Compound & Space group & Method & Result \\
\hline
triclinic K₄Bi₂O₅ & P1̄ & r2SCAN shifted to the HSE06 gap & refractive index extrapolated to infinite wavelength 1.89; optical permittivity ε_opt 3.56; index of refraction at 589 nm 1.95; birefringence in the long-wavelength limit 0.060; birefringence Δn at 589 nm 0.073; ν_d 17 \\
ErNiGa2 & Cmcm & DFT-r2SCAN & electronic density of states at the Fermi level N(E_F) 0.36 per eV per atom \\
tetragonal Zr₄GaSn & P4/mcc & DFT-r2SCAN & electronic density of states at the Fermi level N(E_F) 0.79 per eV per atom \\
hexagonal Ta₄GaC₂As & P6̄m2 & DFT-r2SCAN & EFG V_zz (Ga) -13.0 ×10²¹ V/m²; asymmetry parameter of the electric field gradient at Ga 0.00; magnitude of e²qQ/h at the Ga site 53.5 MHz; max. NQR freq. (Ga) 26.8 MHz; EFG V_zz (C) 0.11 ×10²¹ V/m²; asymmetry parameter of the electric field gradient at C 0.00 \\
K5Bi2F12 & C2/m & DFT-r2SCAN & total spin moment (SOC included) 0.80 μB per formula unit \\
NaCaNpCl6 & P-31c & r2SCAN+rVV10 & average volume per atom 28.1 Å^3/atom \\
triclinic Sr₂NiIrO₆ & P1 & r2SCAN+U & elastic stiffness C24 -6.3 GPa; elastic stiffness C25 1.2 GPa; elastic stiffness C26 4.8 GPa; elastic stiffness C34 -3.2 GPa; elastic stiffness C35 -1.2 GPa; elastic stiffness C36 -3.7 GPa \\
tetragonal Y₅SnBi₄ & I4/m & r2SCAN+rVV10 & volume-specific absorption cross-section σ_abs/V of a small sphere in H₂O (400–700 nm) 13 μm²/μm³; volume-specific absorption cross-section σ_abs/V of a small sphere in H₂O (700–1350 nm) 8.5 μm²/μm³ \\
Li2AgPuBr8 & P-1 & r2SCAN+U & formation energy from the elements -1.28 eV atom⁻¹ \\
monoclinic GeIrSe & P2₁/c & DFT-r2SCAN & electron effective mass along b 0.33 m0; effective electron mass at 7° to the ab-plane normal 0.49 m0; electron effective mass at 7° from the a axis 1.4 m0 \\
monoclinic Ca₃Hf₂ZrP₆ & C2/m & DFT-HSE06 & computed bandgap energy 0.00 eV \\
orthorhombic Ra₂ThO₄ & Pbam & DFT-r2SCAN & bandgap (r2SCAN, SOC not included) 3.27 eV \\